First-principles data

crystal, case, theory, remark, defect-induced initial-state Ge 2p core-level shift for one atom 2.0 Å from the defect center [eV], defect-induced initial-state Si 2p binding-energy shift averaged over 2 atoms 2.1 Å from the defect center [eV], defect-induced initial-state Ge 2p core-level shift for one atom 2.1 Å from the defect center [eV], defect-induced initial-state Si 2p core-level shift for one atom 3.5 Å from the defect center [eV], defect-induced initial-state Ge 2p core-level shift for one atom 3.5 Å from the defect center [eV], defect-induced initial-state Si 2p binding-energy shift averaged over 2 atoms 3.6 Å from the defect center [eV]
pseudomorphic Si0.5Ge0.5 on Si(001), "Si vacancy (charge 0; 2.1 Å into the Si0.5Ge0.5 from the interface; nearest its centre are Ge at 2.0 Å, Si at 2.1 Å and Ge at 2.1 Å) in a stack", PBEsol on HSE06 geometries, atoms' shifts narrowly missed their lab check; one small model of the interface, 0.06, 0.39, 0.05, 0.28, 0.10, 0.26